Calculated properties

In2Se [Fmm2] was studied in r2SCAN, where its crystallographic density D_x equals 5.960 g/cm3, its mean nearest-neighbour distance equals 2.902 Å, its unit-cell parameter a equals 4.324 Å, its unit-cell parameter b equals 12.04 Å, its cell length c equals 6.606 Å and its average Se-site bond length (6 nearest neighbors) equals 2.966 Å. In the lab, In2Se (phase not stated) shows a density of 6.17 g/cm³.